Formula; System; Functional; Remark; Result
a free-standing (112) film of 8 cation layers cut from tetragonal (P42/nmc) Hf0.5Zr0.5O2; indexed on a 3.6 × 3.6 × 5.2 Å cell, Hf and Zr in alternate planes, at +1.5% biaxial strain, bare; r2SCAN+rVV10; "the same calculation in HSE06 missed its lab check; it may have no barrier to the lower form; only metastable; the k-mesh can miss a band edge"; average bulk-referenced IP of the two surfaces 7.12 eV
gas-phase reaction SnMe3(dmp) → SnMe3 + dmp; dmp: 3-dimethylaminopropyl; a collision-limit estimate on PBE0-D3(BJ); not checked against measurements; "upper bound on log10(k∞/s⁻¹) at 200 °C -9.5; upper bound on log10(k∞/s⁻¹) at 300 °C -4.2; upper bound on log10(k∞/s⁻¹) at 400 °C -0.5"